First-principles data

HgZn3Se3Te in R3m, no. 160 by Stillinger-Weber (force field) => Voigt–Reuss–Hill shear modulus 25.69 GPa, Young's modulus (Voigt–Reuss–Hill average) 68.19 GPa, stiffness matrix element C11 117.4 GPa, stiffness matrix element C12 54.69 GPa, stiffness matrix element C13 41.05 GPa, stiffness matrix element C33 91.21 GPa
Zn3Pb5Se4Te4 in Cm by PET-OMat-S (machine-learned potential) (remark: without LO-TO splitting) => ω_max(Γ) 184 cm^-1
La2Ag2ZnCd in P-3m1 by PBEsol => mean density of states in a window of roughly ±0.4 eV centred on EF 0.735 states/eV per atom
Cd2MgS2Se in Imm2, no. 44 by GLLB-SC => conduction-band effective mass 0.21 m0
NbMoAl6 in P4/mmm, no. 123, -4.5% uniaxial strain along [001] by r²SCAN+SOC => average volume per atom 14.9 A^3/atom
CaCePd2As2 in Pmma by PET-OMat-S (machine-learned potential) => Voigt–Reuss–Hill shear modulus 30.95 GPa, Young's modulus (Voigt–Reuss–Hill average) 82.15 GPa, Hill-averaged Poisson ratio 0.327, longitudinal wave speed cL in a polycrystal 4.135 km s⁻¹, transverse acoustic velocity vT in polycrystalline form 2.095 km s⁻¹, θD^el 252.2 K
HfCoPdIn in P4/nmm by PBEsol => mass per unit volume 12.01 g/cm3, average distance from each atom to its closest neighbor 2.703 Å
La2FeIr4Ge3 in P-4m2, no. 115 by PET-OMat-S (machine-learned potential) (remark: not the ground state) => average volume per atom 18.7 A^3/atom
FeNiSi in P63/mmc, no. 194 by PBEsol => mean density of states in a window of roughly ±0.2 eV centred on EF 1.040 states/eV per atom, near-EF spin polarization -50.75 %, Voigt–Reuss–Hill shear modulus 63.34 GPa, Young's modulus (Voigt–Reuss–Hill average) 172.5 GPa, stiffness matrix element C11 307.8 GPa, stiffness matrix element C12 226.7 GPa
NiVO4 in Imma, no. 74, +2.4% biaxial strain in the (001) plane by HSE06 => maximum local spin moment 0.969 μB
TaMoN in P4/nmm, no. 129, at 6 GPa by PBEsol+DMFT => calculated band-gap energy 0.00 eV
Hg2Cd2STe3 in Pmmm by GAM => enthalpy of formation 0.02 eV atom⁻¹